DFT results

Ga$_2$AlP$_2$Sb (I$\bar{4}$m2) by PBE+D3(BJ)+SOC → hole mass (harmonic mean over directions) 0.123 m_e
ordered Sn$_{0.5}$Si$_{0.5}$O$_2$ (P$\bar{4}$2$_1$m) by DFT-LDA → hole mass (harmonic mean over directions) 1.493 m_e
Li8PbO6 (R-3) by DFT (PBEsol) (remark: doubtful) → hole mass (harmonic mean over directions) 1.523 m_e
ordered In$_{0.2}$Ga$_{0.8}$N (I$\bar{4}$) by DFT-LDA → hole mass (harmonic mean over directions) 0.306 m_e
Pb2TiZrO6 (P4/mmm) by DFT (PBEsol) → hole mass (harmonic mean over directions) 0.439 m_e
Cd4CCl4 (I4/mmm) by LAK → hole mass (harmonic mean over directions) 1.611 m_e
ordered Cd$_{0.5}$Zn$_{0.5}$S (P3m1) by PBE+U → hole mass (harmonic mean over directions) 0.470 m_e
Ga2B3N3P2 (Cm), at 5 GPa by WC → hole mass (harmonic mean over directions) 0.376 m_e
Cs2RbF3 (I4/mmm) by DFT (PBEsol) → hole mass (harmonic mean over directions) 1.843 m_e
Sn4S7Se (P3m1) by r2SCAN+D3(BJ) → hole mass (harmonic mean over directions) 0.563 m_e
ordered Hf$_{0.25}$Zr$_{0.75}$O$_2$ (Pmmm) by LAK → hole mass (harmonic mean over directions) 1.966 m_e
tin(IV) oxide (Fddd) by DFT (PBEsol) (remark: doubtful) → hole mass (harmonic mean over directions) 3.810 m_e